Simulation summary

crystal & symmetry & case & theory & remark & result \\
\hline
one adsorbed Si atom on an Ti(0001) substrate & - & - & RPBE & the same calculation in r2SCAN+rVV10 missed its lab check on barriers & barrier for exchange with a surface atom 0.928 eV \\
a-InZnO (In:Zn = 1:5) & - & O atom (neighbours Zn at 2.01 Å (which has 4 O), Zn at 2.01 Å (4 O), In at 2.16 Å (5 O), In at 2.27 Å (6 O)), defect-free, quenched sample 1, 1 eV broadening, energy scale calibrated to ZnO's measured peak & LAK with a full core hole on r2SCAN geometries & not checked against measurements; a learned potential made the glass & peak cross-section of the O K-edge absorption (1st of 2 peaks) 1.02 Mb; peak cross-section of the O K-edge absorption (2nd of 2 peaks) 0.96 Mb \\
reaction Ni(tmeda)Cl2* → NiCl2* + tmeda* on Al/Ni-terminated NiAl(110) precovered with 21.9 Ni per nm² & - & 1.64 nm² cell, tmeda: tetramethylethylenediamine & harmonic transition-state theory on rev-vdW-DF2 & this method missed its lab check on clean surfaces' barriers; the path may rise further; only an estimate, as no saddle converged; may be too fast, as any rise to the separated fragments isn't counted & log10 of the reaction probability per collision from the gas (300 °C) 0.0 \\
wurtzite AlN & - & Pd dopant on an Al site, charge +1, spin 1, about C3v symmetry, nucleus: N with 4 Al at 1.87 to 1.90 Å, 4.79 Å from the atom with the most spin, mean of 6 alike & DD-PBE0 on HSE06 geometries & - & isotropic ¹⁴N hyperfine coupling a 1.12 MHz; axial ¹⁴N hyperfine coupling b (A∥ = a + 2b) 0.60 MHz; quadrupole coupling eQVzz/h of ¹⁴N -0.07 MHz; net spin on the atom (in its Voronoi cell) 0.020 electrons \\
a-InGaO (In:Ga = 1:2) & - & O atom (bonded to 2 In and 2 Ga at 2.00 to 2.28 Å), defect-free, quenched sample 4 & LAK on r2SCAN geometries & such values missed their lab check; a learned potential made the glass & quadrupole coupling C_Q of ¹⁷O 2.57 MHz \\
fluorinated anatase TiO$_{2}$(101) at 10.3 F/nm² & - & top Ti atom (originally bonded to 4 O and 2 F) carrying 1 NMe2 (the surface has 1 F fewer), 1.16 nm² cell & r2SCAN+rVV10 & - & Bader charge of the Ti atom 2.27 e; total Bader charge of the ligands -0.18 e; outward displacement of the Ti atom 0.15 Å; length of the Ti atom's shortest bond to the surface 1.91 Å; number of the Ti atom's remaining bonds to the surface 5 \\
reaction Ir(C2H4)2(Cp)* → Ir(C2H4)2* + (Cp)* on Ir(211) & - & - & optB88-vdW//rev-vdW-DF2 & this method puts whole depositions too far uphill; an adsorbate's ring lies on the surface, and has nearly left its metal & reaction energy (each species adsorbed separately) -0.80 eV \\
product complex of the gas-phase protolysis NbCp(CO)4 + CH3OH → Nb(CH3O)(CO)4 + CpH & - & singlet & PBE0-D3(BJ)//ωB97X-D3(BJ) & not checked against measurements & enthalpy at 298 K relative to the separated reactants 111.4 kJ/mol \\
rearranged form of bare monoclinic HfO2(001), then modified (added HCl: 0.9 per nm²) & - & recoil ejection of OH from the surface, kick along the outward normal to the group OH as a whole, which has 2 O-Hf bonds to the surface and whose O lies 0.94 Å below the highest atom, 1.06 nm² cell at 0 K & r2SCAN+rVV10 on r2SCAN geometries & not checked against measurements & frozen-atom removal energy (to take neutral OH far away with every atom frozen) 6.43 eV \\
bare amorphous Al2O3 & - & etch step CH2F2(g) → CH2F (on 1 Al and 1 O) + F (on 1 Al) (CH2F2 breaking its C-F bond), 1.11 nm² cell & rev-vdW-DF2//r2SCAN+rVV10 & not checked against measurements; one patch of a glass that a learned potential made & activation barrier (from the adsorbed state) 0.92 eV; transition-state energy (relative to the separated reactants) 0.25 eV; reverse barrier 2.80 eV \\
Si$_{2}$N$_{2}$O & Cmc2$_{1}$, orthorhombic & C–vacancy complex (C$_\text{N}$–V$_\text{N}$), in the lowest form on its migration path & DFT (PBEsol) & a rival form or path lies close; not checked against measurements & lowest principal value of the elastic dipole (positive if it expands the crystal) (charge 0) -5.3 eV; middle principal value of the elastic dipole (positive if it expands the crystal) (charge 0) 1.1 eV; highest principal value of the elastic dipole (positive if it expands the crystal) (charge 0) 7.6 eV \\
wurtzite-phase Al$_{0.67}$Sc$_{0.33}$N(0001) layer between two platinum (111) contacts held at the same potential & - & 8 cation planes thick, ordered alloy with zigzag chains of the rarer cation, fcc Pt strained to fit the film, single domain, with 1/3 F added for each outermost cation at its top interface, polarized away from the top interface & r2SCAN+rVV10 & not checked against measurements; an interface reacted & shift of the top interface's electron barrier from the stoichiometric interface's 0.20 eV \\
In-Ga-Zn oxide (amorphous, 4:1:1 metal atomic ratio) & - & O atom (bonded to 1 In and 2 Zn; 3.02 Å from the defect) at interstitial H (charge +1; as a hydroxyl; nearest metals Ga at 2.3 Å, Ga at 2.6 Å, In at 2.7 Å, Zn at 3.2 Å and In at 3.2 Å) & DFT (r2SCAN) & such values missed their lab check; a learned potential made the glass & quadrupole coupling C_Q of ¹⁷O 5.11 MHz; field-gradient asymmetry η 0.22 \\
initially bare (110) surface of rutile GeO$_{2}$ after exchanging 0.9 oxygen atoms per square nanometer for 2 fluorine atoms apiece & - & 1.07 nm² cell & HSE06//r2SCAN+rVV10 & sensitive to the slab's thickness & highest occupied level of the slab's upper half (relative to vacuum) -9.40 eV; lowest unoccupied level of the slab's upper half (relative to vacuum) -5.85 eV \\
In-Ga-Zn oxide (amorphous, 1:4:1 metal atomic ratio) & - & Ga atom (with a share of the trapped electrons; neighbours O at 1.89, 1.94 and 1.95 Å; nearest metal Ga at 2.60 Å; 2.54 Å from the defect) at interstitial H (charge -1; as a hydroxyl; nearest metals Ga at 2.4 Å, Ga at 2.4 Å, Ga at 2.5 Å, In at 2.6 Å and Ga at 2.8 Å) & DFT (r2SCAN) & a learned potential made the glass; metals trap two of the electrons, and in HSE06 such forms are almost never as stable as charge +1; includes a lasting rearrangement of the glass & gain of s electrons in the atom's sphere (relative to the same atom without the defect) 0.07 \\
In-Ga-Zn oxide (amorphous, 3:2:1 metal atomic ratio) & - & O atom (bonded to 1 In and 2 Zn; 2.55 Å from the defect) at interstitial H (charge -1; as a hydroxyl; nearest metals Ga at 2.5 Å, In at 2.6 Å, Zn at 2.6 Å, Zn at 3.0 Å and In at 3.1 Å) & HSE06 on r2SCAN geometries & such values missed their lab check; a learned potential made the glass; it may ionize in a larger cell; metals trap two of the electrons, and in HSE06 such forms are almost never as stable as charge +1; includes a lasting rearrangement of the glass & quadrupole coupling C_Q of ¹⁷O 6.43 MHz \\
loss of one O atom from adsorbed MoO$_{2}$Br$_{2}$ to the Mo(110) surface, leaving MoOBr$_{2}$* and O*, at a NH precoverage of 10.7 per nm² & - & 1.12 nm² cell & rev-vdW-DF2 & this method missed its lab check on clean surfaces' barriers; the layer rearranges into a higher form than its reference, and a lower one may exist; the barrier may be far too high, as the path may not begin at the reactant's lowest pose & activation barrier from the adsorbed reactant 1.20 eV \\
clean RuAl(110) & - & etch step CH3Cl(g) → CH3 (on 1 Al and 2 Ru) + Cl (on 2 Ru) (CH3Cl breaking its C-Cl bond), 1.00 nm² cell & r2SCAN+rVV10 & r2SCAN+rVV10's magnetism here may be an artefact & zero-point correction to the activation barrier (from the adsorbed state) -0.12 eV; zero-point correction to the transition-state energy (relative to the separated reactants) -0.09 eV; zero-point correction to the adsorption energy before reaction 0.03 eV \\
amorphous InGaZnO$_{4}$ quenched at 270 K/ps & - & mean spectrum of 8 random O atoms, defect-free, quenched sample 8, 1 eV broadening, energy scale calibrated to ZnO's measured peak & r2SCAN with a full core hole & such values missed their lab check; a learned potential made the glass & onset of the O K-edge absorption (where the cross-section reaches 0.25 Mb) 531.78 eV; centroid of the O K-edge absorption (over 528 to 548 eV) 538.34 eV; peak energy of the O K-edge absorption (1st of 2 peaks) 533.6 eV; peak energy of the O K-edge absorption (2nd of 2 peaks) 537.9 eV \\
gas-phase protolysis Pt(CH3)3Cp + HI → Pt(CH3)3I + CpH & - & - & PW6B95-D3(BJ)//ωB97X-D3(BJ) & the same calculation in ωB97M-V missed its lab check on activation energies & activation enthalpy at 298 K (from separated reactants, singlet path) 65.8 kJ/mol \\
hydrolysis of the Si–N bond in the SiCN cluster model SiF$_{3}$-N(CH$_{3}$)SiH$_{3}$ by H2O in aqueous solution & - & 3 further explicit waters, in pure water, associative path & DLPNO-CCSD(T)/CBS//B3LYP-D4 plus ωB97M-V/SMD solvation & this method missed its lab check; ωB97M-V's Si-N barriers are far below those from measured etch rates & Gibbs energy barrier at 25 °C (largest rise from the reactants or any minimum reached first) 55.6 kJ/mol; log10 of the Eyring rate per bond in s⁻¹ (25 °C, in pure water) 3.1 \\
the gas-phase protolysis Rh(EtCp)(chd) + CH3OH → Rh(CH3O)(chd) + EtCpH & - & EtCpH: 1-ethylcyclopentadiene, chd: 1,3-cyclohexadiene & PW6B95-D3(BJ)//ωB97X-D3(BJ) & the same calculation in ωB97M-V missed its lab check on transition metals' reaction enthalpies & reaction enthalpy at 298 K 177.5 kJ/mol \\
reaction Cu(hfac)(cod)(g) + 4/3 (CH3)3CNH2(g) → Cu(s) + 11/8 cyclo[CHCHCHCHCHCHCHCH](g) + 4/3 CH3C(CH2)CH3(g) + 2 CO(g) + 2/3 N2(g) + 6 HF(g) & - & cod: 1,5-cyclooctadiene, hfac: hexafluoroacetylacetonate & optB88-vdW//rev-vdW-DF2 & this method missed its lab check, putting depositions too far uphill & electronic reaction energy 3.99 eV; reaction free energy with each gas at 1 bar (200 °C) -3.48 eV; reaction free energy with each gas at 1 bar (300 °C) -4.88 eV; reaction free energy with each gas at 1 bar (400 °C) -6.28 eV \\
clean MgO(100) & - & surface Mg atom (bonded to 5 O, and to Si of the adsorbate; 0.1 Å above the adsorbate-free surface's top heavy atom) beside the adsorbed product of the step Si2Cl6 → SiCl3* + SiCl3* (SiCl3 = trichlorosilyl), coverage 0.71 per nm² & HSE06 ΔSCF on r2SCAN+rVV10 geometries & its lab check passed, but had no case like this; the product may have lower forms & core-level Mg 2p3/2 binding-energy shift (relative to the substrate's own line) 0.63 eV \\
a-GaZnO (Ga:Zn = 2:1) & - & Ga atom (bonded to 4 O; 3.80 Å from the defect) at an O vacancy holding two H (charge +2; as one H on metal and a hydroxyl; the missing O was bonded to 2 Ga and 1 Zn; nearest metals Zn at 1.7 Å, Ga at 1.8 Å, Ga at 3.1 Å, Ga at 3.3 Å and Ga at 3.3 Å) & DFT (r2SCAN) & such values missed their lab check; a learned potential made the glass; includes a lasting rearrangement of the glass & quadrupole coupling C_Q of ⁷¹Ga 16.5 MHz; field-gradient asymmetry η 0.81 \\
entrance-channel complex of the gas-phase MoO$_{2}$(C$_{2}$H$_{5}$)Br + Zn(C$_{2}$H$_{5}$)$_{2}$ → MoO$_{2}$(C$_{2}$H$_{5}$)$_{2}$ + Zn(C$_{2}$H$_{5}$)Br exchange reaction & - & singlet & PBE0-D3(BJ)//ωB97X-D3(BJ) & not checked against measurements & enthalpy at 298 K relative to the separated reactants -23.7 kJ/mol \\
4H polytype of SiC (P6₃mc) with magnesium substituted for 6.25% of its carbon atoms (3.0×10²¹ dopants per cm³) & - & periodic array of neutral dopants, site beside 4 Si (quasi-cubic), at the undoped r2SCAN lattice, site symmetry 1, no spin-orbit coupling & DFT (r2SCAN) & not checked against measurements; the structure may be peculiar to so small a cell; another form is close in energy, and other methods may prefer it; the conduction band edge is ill-defined & shift on doping of the fourth-lowest level into which the conduction band edge splits 0.243 eV; spectral weight of the fourth-lowest level into which the conduction band edge splits 14 %; shift on doping of the fifth-lowest level into which the conduction band edge splits 0.313 eV; spectral weight of the fifth-lowest level into which the conduction band edge splits 13 %; shift on doping of the sixth-lowest level into which the conduction band edge splits 0.534 eV; spectral weight of the sixth-lowest level into which the conduction band edge splits 9.0 % \\
boron-doped InP (F-43m) with a dopant concentration of 6.1×10²⁰ atoms/cm³ (3.12% of the indium replaced) & - & periodic array of neutral dopants, at the undoped r2SCAN+rVV10 lattice, no spin-orbit coupling & LAK on r2SCAN geometries & not checked against measurements & shift on doping of the lowest level into which the conduction band edge splits -0.201 eV; spectral weight of the lowest level into which the conduction band edge splits 81 %; shift on doping of the second-lowest level into which the conduction band edge splits 0.466 eV; spectral weight of the second-lowest level into which the conduction band edge splits 16 % \\
loss of one O atom from adsorbed N$_{2}$O to the Ru(0001) surface, leaving N$_{2}$* and O*, at a CH$_{2}$CHCH$_{2}$ precoverage of 2.9 per nm² & - & 1.02 nm² cell & r2SCAN+rVV10//rev-vdW-DF2 & not checked against measurements & reaction energy (each species adsorbed separately) -2.64 eV \\
diamond cubic Si & Fd-3m & Te on Si's site next to Te on Si's site, in its lowest form at each charge & DD-r2SCAN & - & transition level above valence band (+1/0) 0.99 eV; pressure coefficient of the transition level's height above the valence band (+1/0) -13 meV/GPa; pressure coefficient of the transition level's depth below the conduction band (+1/0) -4 meV/GPa \\
aqueous-phase Si–P bond scission in the cluster model SiF$_{3}$–PH$_{2}$ of P-doped Si, etchant HF$_{2}$⁻ & - & 3 further explicit waters, etchant at 1 mol/L, an alternative to the lowest path found, associative path & ωB97M-V/C-PCM//B3LYP-D4 & this method missed its lab check; rough, as a constrained structure stands in for a saddle & Gibbs energy barrier at 25 °C (largest rise from the reactants or any minimum reached first) 54.3 kJ/mol \\
surface reaction Rh(CH$_{2}$CHCH$_{2}$)(CO)$_{2}$* → Rh(CH$_{2}$CCH$_{2}$)(CO)$_{2}$* + H* over MnP-structured RhSi(011), Si-terminated, axes b < a < c, with a preadsorbed I density of 7.6 per nm² & - & 1.58 nm² cell & harmonic transition-state theory on r2SCAN+rVV10//rev-vdW-DF2 & the same calculation in rev-vdW-DF2 missed its lab check on clean surfaces' barriers; may be too fast, as any rise to the separated fragments isn't counted & log10 of the reaction probability per collision from the gas (300 °C, if the layer doesn't block it) -24.6 \\